Simulation summary

Crystal	Symmetry	System	Functional	a-axis lattice constant [Å]	Lattice parameter b [Å]	Unit cell dimension c [Å]	Average nearest-neighbor distance at the 4-coordinate dopant site [Å]	Volume change per atom [%]
PdTe4	Pmna	Se_Te defect (4-fold site), 1 out of 32	r2SCAN+D3(BJ)	7.316	7.007	5.422	2.727	-0.658